DFT results

- PdZnO2 (R-3m): r2SCAN+rVV10 density of states N(E) averaged over approximately EF ± 0.2 eV 0.660 states/eV per atom, avg. Fermi velocity vF 3.820 10⁵ m/s
- Ba3Ga4Si2 (C2/m): vdW-DF density of states N(E) averaged over approximately EF ± 0.2 eV 0.445 states/eV per atom
- Zr4SnC2Sb (P-6m2): HSE06 density of states N(E) averaged over approximately EF ± 0.2 eV 0.336 states/eV per atom
- Ti3Sn (Pm-3m), +3.38% shear deformation between [110] and [001]: PBEsol density of states N(E) averaged over approximately EF ± 0.2 eV 1.471 states/eV per atom, energy relative to the unstrained structure 5.783 meV atom⁻¹, shear stress σs 3.120 GPa